Computed values

The reaction HfCl4 → HfCl3* + Cl* at a full inhibitor layer of (dimethylamino)trimethylsilane (bound by SiMe3(NMe2) + H* → SiC3H9* + C2H7N; 3.4 per nm²), less one molecule per cell, on a-InGaZnO4 slab with 6.9 surface OH per nm² (1.16 nm² cell, gas at 10 Pa) was studied in transition-state theory on r2SCAN+rVV10 (remark: not checked against measurements; from a constrained structure, not a true saddle; one patch of a glass that a learned potential made; the slab has a lower form; the top may be a constrained point on the way into the layer; with estimated vibrations), where its log10 of the prefactor of the reaction from the adsorbed state in s⁻¹ (250 °C) equals 10.9. Within transition-state theory on r2SCAN+rVV10, the reaction O-H* + HfCl4 → O-HfCl3* + HCl at a full inhibitor layer of 1,2,4-triazole (bound by triazole + OH* → C2H2N3* + H2O; 4.2 per nm²) on a-HfO2 slab with 6.7 surface OH per nm² (1.19 nm² cell, gas at 10 Pa) (remark: not checked against measurements; from a constrained structure, not a true saddle; one patch of a glass that a learned potential made; with estimated vibrations) is found to have a log10 of the prefactor of the reaction from the adsorbed state in s⁻¹ (250 °C) of 13.1 and a log10 of the rate constant of the reaction from the adsorbed state in s⁻¹ (250 °C) of -13.3.